Compound & Symmetry & Case & Functional & Result \\
\hline
AlPO$_4$ & P2$_1$ & (001) facet, thickness t = 9.0 Å & HSE06 hybrid DFT & CBM depth below vacuum 3.70 eV \\
villiaumite (NaF) & - & substitutional O impurity at the F site, 1 of 16 replaced & GGA-PBEsol & lattice constant a 4.640 Å; average bond length at the dopant site (6 nearest neighbors) 2.351 Å; relative change in mean atomic volume 0.797 % \\